Calculated properties

compound  symmetry  method  result
SrSnSe2  Pmn21  r2SCAN+rVV10  Bader partial charge averaged over Sr sites 1.50 e; Bader partial charge averaged over Sn sites 0.91 e; Bader partial charge averaged over Se sites -1.20 e
Ba₂Pt₅Cu₅  #47  r2SCAN meta-GGA  Bader partial charge averaged over Ba sites 1.32 e; Bader partial charge averaged over Pt sites -0.67 e; Bader partial charge averaged over Cu sites 0.14 e
Li₃FeN₂  #72  r2SCAN meta-GGA  3d-projected electron count per Fe site in the occupied bands 6.2; occupied Fe 3d band centre relative to the VBM -3.37 eV; 2p-projected electron count per N site in the occupied bands 4.6; occupied N 2p band centre relative to the VBM -2.93 eV
YPt2Al9  I41/amd  r2SCAN meta-GGA  spectral extent of optical hyperbolicity 0.00 eV; average imaginary part of the interband relative permittivity (800–2500 nm) 64